DFT results

Within PBE, Ti3NbSi2Ge2 (space group Pm) (-1.5% biaxial strain in the (001) plane) is found to have a longest Ge bond length in the first coordination shell of 2.952 Å and an out-of-plane strain ε_⊥ for the (001) orientation of 1.458 %. Within PBE, Ni4SiGe3 (space group Pm) (+1% biaxial strain in the (001) plane) is found to have a longest Ge bond length in the first coordination shell of 2.876 Å and an out-of-plane strain ε_⊥ for the (001) orientation of -1.085 %. SnGe (space group Imm2) (+2% uniaxial strain along [010]) was studied in r²SCAN, where its longest Ge bond length in the first coordination shell equals 2.673 Å and its average transverse strain equals -0.469 %. Within PBE, Ni2GeSi (space group Pmn21) (-1% uniaxial strain along [100]) is found to have a longest Ge bond length in the first coordination shell of 2.766 Å and an average transverse strain of 0.409 %. Sn2Ge3 (space group Cm) (+2.25% biaxial strain in the (001) plane) was studied in r²SCAN, where its longest Ge bond length in the first coordination shell equals 2.732 Å and its out-of-plane strain ε_⊥ for the (001) orientation equals -1.441 %. α-MoGe2 (+3% uniaxial strain along [001]) was studied in r²SCAN, where its longest Ge bond length in the first coordination shell equals 3.103 Å and its average transverse strain equals -0.655 %. Within PBEsol, GeSi2O6 (space group C222) (+2% uniaxial strain along [010]) is found to have a longest Ge bond length in the first coordination shell of 1.736 Å and an average transverse strain of -0.652 %. Within r²SCAN, Ti2SiGe3 (space group C2) (-0.5% uniaxial strain along [001]) is found to have a longest Ge bond length in the first coordination shell of 2.880 Å and an average transverse strain of 0.123 %. Ge3Si3C2 (space group Pmm2) (+2.4% biaxial strain in the (001) plane) was studied in PBEsol, where its longest Ge bond length in the first coordination shell equals 2.398 Å and its out-of-plane strain ε_⊥ for the (001) orientation equals -2.201 %. TaTiSiGe (space group Pmmm) (+1% uniaxial strain along [100]) was studied in PBE, where its longest Ge bond length in the first coordination shell equals 3.023 Å and its average transverse strain equals -0.343 %. Within r²SCAN, Si5C4Ge (space group Imm2) (-1.5% biaxial strain in the (001) plane) is found to have a longest Ge bond length in the first coordination shell of 2.275 Å and an out-of-plane strain ε_⊥ for the (001) orientation of 1.083 %. SnSi3Ge4 (space group Amm2) was studied in r²SCAN, where its longest Ge bond length in the first coordination shell equals 2.580 Å.